Computed values

Sc<sub>5</sub>Al<sub>3</sub> (space group C2/m, #12), Al-site Zn (next to 12 Sc), 1 in 12 by HISS → density of states N(E) averaged over approximately E<sub>F</sub> ± 0.4 eV 0.564 states/eV per atom